{"compound": "ordered Si0.5Ge0.5", "space_group": "R3m", "method": "DFT (r2SCAN)", "V/N [Å^3/atom]": 21.3}
{"compound": "cupric oxide", "system": "nanosheet, on the lattice of SnO", "method": "DFT-PBE", "workfunction [eV]": 4.00}
{"compound": "HfTi2VO8", "space_group": "Cmm2", "method": "PET-OMat-S (machine-learned potential)", "lowest zone-center optical phonon frequency (negative if imaginary) [cm^-1]": -80.08}
{"compound": "Pb2HfNbO6", "space_group": "Pmm2", "method": "DFT-PBE", "remark": "doubtful: it includes the strain energy of another functional's geometry", "formation energy from the elements [eV atom⁻¹]": -2.27}
{"compound": "L10 NiCu", "space_group": "P4/mmm", "system": "+1% uniaxial strain along [110]", "method": "DFT (LDA)", "remark": "doubtful", "electronic DOS in a window of about ±0.2 eV centered on the Fermi energy [states/eV per atom]": 1.097}
{"compound": "Bi1 Rh2", "space_group": "Fm-3m", "method": "DFT (r2SCAN)", "electronic DOS in a window of about ±0.2 eV centered on the Fermi energy [states/eV per atom]": 0.466, "average Fermi velocity [10⁵ m/s]": 6.433, "Hill shear modulus [GPa]": 37.17, "Young's modulus (Voigt–Reuss–Hill average) [GPa]": 102.9, "C11 [GPa]": 196.8, "C12 [GPa]": 123.8}
{"compound": "ordered In0.5Ga0.5Se0.5Te0.5", "space_group": "P-6m2", "method": "MACE-MPA-0+D3(BJ) (machine-learned potential)", "formation energy from the elements [eV atom⁻¹]": -0.38}
{"compound": "ordered In0.5Ga0.25Al0.25N", "space_group": "R3m", "method": "SevenNet-l3i5 (machine-learned potential)", "V/N [Å^3/atom]": 13.6}
{"compound": "ZnGa6SiN8", "space_group": "P-42m", "system": "+2.4% shear strain between [110] and [001]", "method": "DFT-PBEsol", "strain energy per atom [meV atom⁻¹]": 2.986, "tangential stress [GPa]": 3.584}
{"compound": "magnesium tin nitride", "space_group": "P3m1", "method": "DFT-PBE", "V/N [Å^3/atom]": 14.4}
{"compound": "GaAlNAs", "space_group": "Pmm2", "method": "DFT-PBE", "formation energy from the elements [eV atom⁻¹]": -0.33}
{"compound": "ordered W0.5Mo0.5Te2", "space_group": "Pm", "system": "-3% biaxial strain in the (001) plane", "method": "r²SCAN+rVV10", "electronic DOS in a window of about ±0.4 eV centered on the Fermi energy [states/eV per atom]": 0.258}
{"compound": "ordered MoS0.5Se1.5", "system": "nanosheet, +3.2% uniaxial strain along a shortest lattice vector, other dimensions held", "method": "DFT-PBEsol", "remark": "doubtful", "electron affinity χ [eV]": 3.95}
{"compound": "Al1 C1 Mn3", "space_group": "Pm-3m", "system": "spins alternating (111) planes", "method": "DFT (LDA)", "total magnetic moment per atom [μB per atom]": 0.00, "observed": "Al1 C1 Mn3 (Pm-3m): saturation moment per atom 0.756 μB"}
{"compound": "K1 Nb1 O8 Rb2", "space_group": "I-42m", "method": "MACE-MPA-0 (machine-learned potential)", "Hill shear modulus [GPa]": 15.67, "Young's modulus (Voigt–Reuss–Hill average) [GPa]": 41.21, "C11 [GPa]": 70.75, "C12 [GPa]": 26.21, "C13 [GPa]": 24.57, "C33 [GPa]": 48.31}
{"compound": "Ni1 Pt2 Si6", "space_group": "Immm", "method": "SevenNet-l3i5 (machine-learned potential)", "Hill shear modulus [GPa]": 18.76, "Young's modulus (Voigt–Reuss–Hill average) [GPa]": 54.12}
{"compound": "diiridium phosphide", "space_group": "Fm-3m", "method": "AM05", "electronic DOS in a window of about ±0.2 eV centered on the Fermi energy [states/eV per atom]": 0.296, "average Fermi velocity [10⁵ m/s]": 9.998, "Hill shear modulus [GPa]": 104.6, "Young's modulus (Voigt–Reuss–Hill average) [GPa]": 282.0, "C11 [GPa]": 640.8, "C12 [GPa]": 144.8}
{"compound": "Co3 Ni3 Pt2", "space_group": "P-4m2", "system": "-2% biaxial strain in the (001) plane", "method": "EAM (force field)", "V/N [Å^3/atom]": 11.5}
{"compound": "low quartz (silica)", "system": "-3% biaxial strain in the (0001) plane", "method": "r²SCAN+D4", "computed bandgap [eV]": 6.67, "observed": "unstrained SiO2 (quartz, P3121): band gap 9.0 eV (approximate)"}
{"compound": "ordered Ba0.5Sr0.5HfO3", "space_group": "P4/mmm", "system": "+1% uniaxial strain along [001], other dimensions held", "method": "SCAN", "strain energy per atom [meV atom⁻¹]": 1.381, "applied uniaxial stress (σ > 0 for tension) [GPa]": 3.475}
{"compound": "CuCo2", "space_group": "P-6m2", "method": "MACE-MPA-0 (machine-learned potential)", "lowest zone-center optical phonon frequency (negative if imaginary) [cm^-1]": 32.74}
{"compound": "Se2 Te2 Ti1 W1", "space_group": "P3m1", "method": "rev-vdW-DF2", "mass density [g/cm³]": 7.550, "⟨d_NN⟩ [Å]": 2.624, "length of lattice vector a [Å]": 3.492, "c-axis length [Å]": 13.43, "mean distance d_avg of the 6 nearest atoms from the Ti site [Å]": 2.663}
{"compound": "Ge4 Mo1 V1", "space_group": "P21/m", "method": "SevenNet-0 (machine-learned potential)", "V/N [Å^3/atom]": 15.8}
{"compound": "La2 O7 Sc1 Ta1", "space_group": "Cmmm", "method": "DFT (r2SCAN)", "m_h* (harmonic average over directions) [m_0]": 1.348}